Calculated properties

UCu$_{4}$Ag in F-43m
functional: r2SCAN meta-GGA
density ρ: 10.9 g/cm3

LaNbO$_{4}$ in Cmc2$_{1}$
functional: r2SCAN meta-GGA
density ρ: 5.98 g/cm3
measured: LaNbO4 (monoclinic, C2/c): density = 5.906 g/cm³ (powder, X-ray density, XRD unit cell)

La$_{2}$Ti$_{2}$SiO$_{9}$ in C2/m
functional: r2SCAN meta-GGA
density ρ: 5.18 g/cm3

ZrBr in R-3m
functional: r²SCAN+rVV10
density ρ: 5.66 g/cm3

Ba2Ir3O9 in I23
functional: r2SCAN meta-GGA
density ρ: 7.83 g/cm3

K$_{2}$TiOSe$_{2}$ in C2/m
functional: r²SCAN+rVV10
remark: elastically unstable
density ρ: 2.89 g/cm3

Ca$_{2}$La$_{2}$Mg$_{3}$ in Cmmm
functional: r2SCAN meta-GGA
density ρ: 2.99 g/cm3

Ba2Ag3In4Ga in P-4m2
functional: r2SCAN meta-GGA
density ρ: 6.99 g/cm3

SrTa4S8 in C2/m
functional: r2SCAN meta-GGA
remark: elastically unstable
density ρ: 5.96 g/cm3

Tl$_{2}$TcI$_{4}$Br$_{2}$ in C2/m
functional: r²SCAN+rVV10
density ρ: 6.32 g/cm3

LaHP$_{2}$O$_{7}$·3H$_{2}$O in Aea2
functional: r²SCAN+rVV10
density ρ: 2.93 g/cm3

α-HC(NH$_{2}$)$_{2}$SnI$_{3}$ in Amm2
functional: r2SCAN meta-GGA
density ρ: 3.51 g/cm3

WMoO$_{6}$ in R3m
functional: r2SCAN meta-GGA
density ρ: 5.54 g/cm3

Sr$_{2}$Au$_{4}$In$_{3}$Sn in P-4m2
functional: r2SCAN meta-GGA
density ρ: 9.43 g/cm3

Ca2Pd4Sn3Bi in P-4m2
functional: r2SCAN meta-GGA
density ρ: 7.71 g/cm3

Bi$_{7}$Ru$_{3}$O$_{18}$ in Cm
functional: r2SCAN meta-GGA
density ρ: 8.76 g/cm3

Ce$_{3}$RuSn$_{6}$ in Cmcm
functional: r2SCAN meta-GGA
density ρ: 7.66 g/cm3

BaAgAsS$_{4}$ in I-4
functional: r²SCAN+rVV10
density ρ: 3.65 g/cm3

Tm$_{5}$Si$_{3}$C in P6$_{3}$/mcm
functional: r2SCAN meta-GGA
density ρ: 8.33 g/cm3

Mn$_{2}$Ti$_{2}$O$_{7}$ in C2/m
functional: r²SCAN+U
density ρ: 3.87 g/cm3

Tb$_{5}$Si$_{3}$B in P6$_{3}$/mcm
functional: r2SCAN meta-GGA
density ρ: 7.25 g/cm3

magnetoplumbite-type SrAl$_{12}$O$_{19}$
functional: r2SCAN meta-GGA
density ρ: 4.03 g/cm3

Ac$_{2}$NiMnO$_{6}$ in C2/m
functional: r²SCAN+U
density ρ: 9.07 g/cm3

MgMnTaO6 in P42nm
functional: r²SCAN+U
density ρ: 6.19 g/cm3

CeBS$_{3}$ in Pna2$_{1}$
functional: r2SCAN meta-GGA
density ρ: 3.95 g/cm3

RhAu$_{2}$Zn$_{2}$ in Cmmm
functional: r2SCAN meta-GGA
remark: elastically unstable
density ρ: 13.4 g/cm3

HfFeIrIn in F-43m
functional: r2SCAN meta-GGA
density ρ: 13.6 g/cm3

VRu$_{4}$Ge$_{3}$ in I4/mmm
functional: r2SCAN meta-GGA
density ρ: 10.3 g/cm3

NiSi$_{3}$P$_{3}$ in P2$_{1}$
functional: r2SCAN meta-GGA
density ρ: 3.52 g/cm3

L21 Pd$_{2}$ZrSn
functional: r2SCAN meta-GGA
remark: elastically unstable
density ρ: 9.80 g/cm3

BaInSe$_{2}$ in P2$_{1}$/c
functional: r²SCAN+rVV10
density ρ: 5.07 g/cm3

SrTiO3 in P4mm
functional: r2SCAN meta-GGA
density ρ: 5.10 g/cm3
measured: SrTiO3 (Pm-3m): density = 5.13 g/cm³ (synthetic)